First-principles data

## Mn2SiTe4 (space group Pccm)
r2SCANh results
largest atom-resolved magnetic moment: 4.41 μ_B
saturation magnetisation μ_0M_s: 0.00 T
E(lowest non-FM order) − E(FM): -227 meV per magnetic atom

## Nb2VSe6S3 (space group No. 11), double counting: fixed, bands: pbesol, kelvin: 600
PBEsol+DMFT at 600 K with a fixed double counting, paramagnetic results
charge gap of the paramagnetic DMFT solution: 0.0 eV
DMFT mass enhancement: 2.69
Sommerfeld coefficient γ per formula unit from DMFT: 52.6 mJ/(mol K²)
largest persistent on-site moment along one axis in the paramagnetic DMFT solution: 1.11 μ_B
largest equal-time local moment ⟨m_z²⟩^(1/2) from dynamical mean-field theory (DMFT): 1.95 μ_B

## lithium iron chromium oxide Li2FeCrO4 (space group No. 119)
r2SCAN+U results
enthalpy of formation: -2.16 eV atom⁻¹

## AlBN2 (space group No. 26)
r2SCAN meta-GGA results
magnetization M: 0.00 μB per atom